DFT results

Compound & Symmetry & Method & Unscreened plasma energy of free electrons [eV] & Least unscreened plasma energy over polarisations [eV] & Lowest plasmon [eV] & Plasmonic quality −ε1/ε2 at 633 nm & Sunlight absorbed by an opaque piece [%] & Daylight through a 10 nm film [%] \\
\hline
Sc$_{2}$MgRh$_{3}$ intermetallic & P$\bar{3}$m1 & r2SCAN & 4.68 & 4.41 & 10.39 & 0.45 & 39 & 37 \\